Calculated properties

crystal  symmetry  theory  computed least direct gap [eV]
Hg$_2$CrO$_4$  #13  DFT-HSE06  2.47